Calculated properties

formula	symmetry	case	method	remark	result
ordered CaSn₀.₇₅Ge₀.₂₅N₂	R3̄m	neutral Ca vacancy (V_Ca) (site 1 of 2), supercell of 32 atoms	MS-B86bl	-	net spin moment of the cell 1.968 μB; largest spin moment on one atom 0.126 μB
bridgmanite (MgSiO₃)	-	substitutional W impurity at the Mg site (W_Mg), substituted fraction x = 1/8	mBEEF	-	net spin moment of the cell 1.999 μB; largest spin moment on one atom 1.573 μB
SrCuMnSe₃	P2₁/m	neutral Sr vacancy (V_Sr), supercell of 24 atoms	HSEsol	-	net spin moment of the cell 14.04 μB; largest spin moment on one atom 4.268 μB
Ga₅AlN₆	Pmm2	neutral N vacancy (V_N) (site 4 of 4), supercell of 48 atoms	r2SCAN+D4	-	net spin moment of the cell 0.996 μB; largest spin moment on one atom 0.043 μB
KInTe₂	I4/mcm	neutral K vacancy (V_K), supercell of 32 atoms	DFT-r2SCAN	doubtful: the moment doesn't fit the electron count, so bands are partly filled on this k-mesh	net spin moment of the cell 0.839 μB; largest spin moment on one atom 0.038 μB
LiLa₂FeO₆	R3̄	substitutional Al impurity at the O site (Al_O), substituted fraction x = 1/24	r2SCAN+rVV10	not the ground state	net spin moment of the cell 17 μB; largest spin moment on one atom 3.929 μB
ZrO₂	Pca2₁	substitutional Sb impurity at the Zr site (Sb_Zr), substituted fraction x = 1/16	DFT-r2SCAN	-	net spin moment of the cell 1 μB; largest spin moment on one atom 0.192 μB
MgAl10O16	R3m	H substituting for O (site 1 of 8), 1 in 16	HLE17	-	net spin moment of the cell 1 μB; largest spin moment on one atom 0.279 μB
double perovskite La₂CoPtO₆	-	neutral O vacancy (V_O) (site 2 of 3), supercell of 40 atoms	DFT-PBEsol	-	net spin moment of the cell 12 μB; largest spin moment on one atom 2.357 μB
Li₃RuO₄	P2/c	substitutional Cl impurity at the O site (Cl_O) (next to 5 Li and 1 Ru), substituted fraction x = 1/16	DFT-PBEsol	-	net spin moment of the cell 1 μB; largest spin moment on one atom 1.431 μB
LuH₂O₂Cl	P2₁/m	neutral Lu vacancy (V_Lu), supercell of 24 atoms	DFT-PBEsol	-	net spin moment of the cell 3 μB; largest spin moment on one atom 1.016 μB
ReSTe	I-4m2	Ru substituting for Re, 1 in 8	r2SCAN+rVV10	-	net spin moment of the cell 1 μB; largest spin moment on one atom 0.279 μB
wolframite-type ZnWO₄	-	substitutional Ir impurity at the Zn site (Ir_Zn), substituted fraction x = 1/4	N12	doubtful	net spin moment of the cell 0.004 μB; largest spin moment on one atom 0.001 μB
Ga₃Al₄As₆Sb	Imm2	neutral Ga vacancy (V_Ga) (site 2 of 3), supercell of 28 atoms	DFT-r2SCAN	doubtful: the moment doesn't fit the electron count, so bands are partly filled on this k-mesh	net spin moment of the cell 0.777 μB; largest spin moment on one atom 0.137 μB
rock salt BaO	Fm3̄m	substitutional Si impurity at the O site (Si_O), 3.7% Si doping	DFT-r2SCAN	-	net spin moment of the cell 2 μB
MnRh₂S₄	I4₁/amd	substitutional Ni impurity at the Mn site (Ni_Mn), substituted fraction x = 1/4	DFT (LDA)	-	net spin moment of the cell 3 μB; largest spin moment on one atom 4.048 μB
CsFeCl₄	Pnma	neutral Cl interstitial (Clᵢ), supercell of 24 atoms	DFT-PBEsol	-	net spin moment of the cell 19 μB; largest spin moment on one atom 3.684 μB
Nb₂Sb₁₂Te₂₁	R3̄	dopants far apart	DFT-HSE06	-	net spin moment of the cell 4 μB; largest spin moment on one atom 1.507 μB
alpha-V2O5	Pmmn	Mn substituting for V, 25% Mn	DFT (LDA)	-	net spin moment of the cell 1.939 μB; largest spin moment on one atom 1.749 μB
Zr₃Ge₂SiN₈	Imm2	neutral N vacancy (V_N) (next to 1 Ge and 3 Zr), supercell of 28 atoms	DFT-r2SCAN	doubtful: the moment doesn't fit the electron count, so bands are partly filled on this k-mesh	net spin moment of the cell 0.707 μB; largest spin moment on one atom 0.064 μB
ordered Ga₀.₁₂₅Al₀.₈₇₅P	P3m1	neutral P vacancy (V_P) (site 4 of 8), supercell of 64 atoms	r2SCAN+D3(BJ)	doubtful: the moment doesn't fit the electron count, so bands are partly filled on this k-mesh	net spin moment of the cell 0.778 μB; largest spin moment on one atom 0.075 μB
rock-salt CaO	Fm-3m	Ir substituting for Ca, 1 in 16	rev-vdW-DF2	-	net spin moment of the cell 1 μB; largest spin moment on one atom 0.717 μB
CsKCdSn	Amm2	neutral Cs vacancy (V_Cs), supercell of 32 atoms	DFT-HSE06	doubtful	net spin moment of the cell 1 μB
ordered Ga₀.₆₂₅Al₀.₃₇₅P₀.₆₂₅As₀.₃₇₅	P1	neutral Ga vacancy (V_Ga) (site 3 of 5), supercell of 32 atoms	DFT (LDA)	doubtful: the moment doesn't fit the electron count, so bands are partly filled on this k-mesh	net spin moment of the cell 0.618 μB; largest spin moment on one atom 0.163 μB
BaInTaO5	C2/c	neutral Ba vacancy, 32-atom cell	DFT-r2SCAN	-	net spin moment of the cell 2 μB; largest spin moment on one atom 0.495 μB
Li2O	Fm-3m	Hg substituting for Li, 1 in 32	rev-vdW-DF2	-	net spin moment of the cell 0.996 μB; largest spin moment on one atom 0.209 μB
BaLaAgS₃	Cmcm	substitutional Sb impurity at the S site (Sb_S) (5-fold site), substituted fraction x = 1/18	B3PW91	-	net spin moment of the cell 1 μB; largest spin moment on one atom 0.435 μB
RbFeS₂O₈	P3̄	neutral O vacancy (V_O) (4-fold site), supercell of 36 atoms	EV93	not the ground state	net spin moment of the cell 15 μB; largest spin moment on one atom 4.090 μB
CaTi2O4-type MgAl₂O₄	-	substitutional C impurity at the O site (C_O) (next to 3 Al), 2.5% C doping	BLYP	-	net spin moment of the cell 2 μB; largest spin moment on one atom 1.107 μB
Mn₂CuAs₂O₈	P1̄	neutral O vacancy (V_O) (site 2 of 4), supercell of 26 atoms	DFT-r2SCAN	doubtful: the moment doesn't fit the electron count, so bands are partly filled on this k-mesh	net spin moment of the cell 21.06 μB; largest spin moment on one atom 4.302 μB
PdSnSe₃	C2/m	neutral Pd vacancy (V_Pd), supercell of 30 atoms	DFT (LDA)	doubtful: the moment doesn't fit the electron count, so bands are partly filled on this k-mesh	net spin moment of the cell 1.407 μB; largest spin moment on one atom 0.169 μB
Sr₂In₄O₇N	Pma2	dopant pair: middle	vdW-DF-C09	-	net spin moment of the cell 2 μB; largest spin moment on one atom 0.675 μB